DFT results

[DD-PBE0 on HSE06 geometries] diamond cubic silicon (#227), complex of an oxygen interstitial defect and a silicon vacancy, charge +1, spin 1/2, about C2v symmetry, nucleus: Si with 4 Si at 2.35 to 2.37 Å, 3.63 Å from the atom with the most spin, mean of 4 alike (remark: the isotropic part lacks core polarization): isotropic part of the ²⁹Si hyperfine tensor = -15.0 MHz, anisotropic HF interaction constant b for ²⁹Si (defined by A∥ = a + 2b) = -1.86 MHz
[r²SCAN on HSE06 geometries] zinc-blende SiGe (#216), complex of the silicon vacancy and the germanium vacancy, an ordered alloy, charge -2, spin 1, about Cs symmetry, nucleus: Si with 3 Ge at 2.41 to 2.51 Å, 4.33 Å from the atom with the most spin, mean of 2 alike (remark: the isotropic part lacks core polarization): isotropic part of the ²⁹Si hyperfine tensor = -26.1 MHz, anisotropic HF interaction constant b for ²⁹Si (defined by A∥ = a + 2b) = -1.90 MHz
[HSE06] 4H-silicon carbide (#186), titanium interstitial defect, 4H polytype, charge 0, spin 1, about Cs symmetry, nucleus: Si with 4 C at 1.79 to 1.99 Å and 1 Ti at 2.22 Å, 2.22 Å from the atom with the most spin, mean of 2 alike (remark: the ground state is unsure; the isotropic part lacks core polarization): isotropic part of the ²⁹Si hyperfine tensor = -3.27 MHz, anisotropic HF interaction constant b for ²⁹Si (defined by A∥ = a + 2b) = -2.72 MHz
[r²SCAN on HSE06 geometries] beta-silicon nitride, arsenic-for-nitrogen substitution, charge -3, spin 1/2, on the N site with 3 Si at a mean 1.74 Å, about C1 symmetry, nucleus: Si with 3 N at 1.78 to 1.84 Å and 1 As at 2.33 Å, 2.33 Å from the atom with the most spin (remark: this charge is never the stable one; the isotropic part lacks core polarization): isotropic part of the ²⁹Si hyperfine tensor = -256 MHz, anisotropic HF interaction constant b for ²⁹Si (defined by A∥ = a + 2b) = -18.1 MHz